First-principles data

DFT-PBE run on Cs2Se3 (space group Cmc21), (100) surface, 4.1 Å film finished: specific surface energy = 0.18 J/m^2